First-principles data

With transition-state theory on HSE06-D3(BJ)//r²SCAN+rVV10 with a ωB97M-V cluster correction, we obtain for the etch step (*O)3Si(NH2) + HCl(g) → (*O)3SiCl + NH3(g) (HCl replacing NH2) on α-cristobalite SiO₂(101) with a surface NH₂ density of 4.9 nm⁻² (1.63 nm² cell) (remark: r2SCAN+rVV10 missed its lab check on barriers; a higher saddle may lie on the way; a lower path may exist; the saddle covers only a later part of the step; the surface is metastable, as it has a lower form) a common logarithm of the rate in s⁻¹ per empty site for crossing the barrier from the gas at 1 Torr and 25 °C of -7.9, a common logarithm of the rate in s⁻¹ per empty site for crossing the barrier from the gas at 1 Torr and 250 °C of -3.3 and a common logarithm of the rate in s⁻¹ per empty site for crossing the barrier from the gas at 1 Torr and 600 °C of -0.9.